First-principles data

crystal	symmetry	functional	wavenumber of the lowest-lying optical phonon at the Brillouin zone centre (negative if imaginary) [1/cm]
BaNb2Bi2O11	R-3m	PET-OMat-S+D3(BJ) (machine-learned potential)	-121.8